DFT results

clean Si(001)-2×1, with its top layer of As, neutral S atom on Si's site, 2.36 nm² cell by rev-vdW-DF2//r2SCAN+rVV10 (remark: r2SCAN+rVV10 missed its lab check; may include the trapping of the dopant's carrier) => energy change on moving the atom from the ninth to the fourth layer, beneath a dimer row 0.07 eV, E_seg(9→6), negative = favourable -0.01 eV
a shorted capacitor of polar (Pca21) Hf0.5Zr0.5O2 (001) between W(110) electrodes, 8 cation planes thick, ordered alloy, bcc W strained to fit the film, abrupt single-domain model, polarization counted from cubic fluorite, with Nb in place of the metal of the electrode's first plane at its top interface, polarized toward the top interface by r2SCAN+rVV10 (remark: the same calculation in HSE06 missed its lab check) => electron injection barrier at the electrode from which the polarization points away 1.46 eV, electron SBH at the interface on the head side of the polarization vector 1.20 eV, EF − EV at the interface that the polarisation points away from 3.16 eV, hole barrier height for polarization directed toward the interface 3.42 eV